First-principles data

## titanium nitride (space group Fm-3m), under isotropic tensile stress
DFT-r2SCAN results
triaxial modulus 3B (three times the bulk modulus): 889 GPa

## polar dissociation of an isolated SiF4(NH3) molecule to SiF3(NH3)⁺ and F⁻ by electron impact
CCSD(T)//ωB97X-D3(BJ) results
remark: not checked against measurements
thermodynamic threshold energy at 0 K: 9.01 eV

## dangling bond on a silicon atom with two Si and one O nearest neighbors, in the vicinity of the interface of the Si(001)/SiO2/Hf0.5Zr0.5O2 stack, at a depth of 0.5 Å in Si, measured from interface 4 between its lower (001) face and SiO2
DFT-HSE06 results
remark: one site in one model; this method failed its lab check
thermodynamic charge-state transition energy (0/-1) from the top of the silicon valence band: 1.10 eV
energy from the 0/-1 defect level up to the conduction band minimum of silicon: 0.03 eV
E_t − E_v (0/-1), a-Hf0.5Zr0.5O2: 4.39 eV
energy from the 0/-1 transition level up to the amorphous Hf0.5Zr0.5O2 CBM: 0.92 eV
E_t − E_v (0/-1), a-SiO2: 4.87 eV
energy from the 0/-1 transition level up to the amorphous SiO2 CBM: 2.60 eV

## amorphous SiO2 with 4.1 OH per nm², band of the skeletal bend at N bonded to two C and Hf (mixed with the skeletal bend at Hf bonded to three N and O; 2 modes per cell) at the reacting site after the step O-H* + Hf(NEtMe)4 → O-Hf(NEtMe)3* + HNEtMe, 1.5 nm² cell
r²SCAN+rVV10 results
remark: such values missed their lab check in r2SCAN+rVV10; one small patch, and a learned potential made the glass; the product may have lower forms; less sure, as it couples to atoms that were held
min. harmonic freq. in the band: 422 1/cm
maximum harmonic wavenumber among the band's modes: 445 1/cm